First-principles data

Q: What does r2SCAN on HSE06 geometries give for a titanium–hydrogen defect pair (Ti_Hf–H_i) in ferroelectric orthorhombic HfO2 (charge 0, spin 1/2, about C1 symmetry, nucleus: Hf with 7 O at 2.03 to 2.23 Å, 3.89 Å from the atom with the most spin) (remark: hardly checked against measurements for such a metal; the electron may be partly the host's own; the isotropic part lacks core polarization)?
A: The isotropic ¹⁷⁷Hf hyperfine coupling a is 4.91 MHz and the axial ¹⁷⁷Hf hyperfine coupling b (A∥ = a + 2b) is 0.32 MHz.

Q: What does r2SCAN on HSE06 geometries give for Al on Hf's site next to W on Hf's site in HfZrO4 [Pc] (polar orthorhombic phase, Hf and Zr in alternate (001) planes, charge -2, spin 3/2, about C1 symmetry, nucleus: Hf with 7 O at 2.03 to 2.27 Å, 3.41 Å from the atom with the most spin) (remark: hardly checked against measurements for such a metal; the isotropic part lacks core polarization)?
A: The isotropic ¹⁷⁷Hf hyperfine coupling a is 5.08 MHz and the axial ¹⁷⁷Hf hyperfine coupling b (A∥ = a + 2b) is 0.19 MHz.

Q: What does DD-PBE0 on HSE06 geometries give for an aluminum–nitrogen defect pair (Al_Si–N_O) in HfO4Si [I41/amd, #141] (charge +1, spin 1/2, about C1 symmetry, nucleus: Hf with 7 O at 2.01 to 2.43 Å and 1 N at 2.15 Å, 2.15 Å from the atom with the most spin) (remark: this charge is never the stable one; the isotropic part lacks core polarization)?
A: The isotropic ¹⁷⁷Hf hyperfine coupling a is -14.8 MHz and the axial ¹⁷⁷Hf hyperfine coupling b (A∥ = a + 2b) is -0.77 MHz.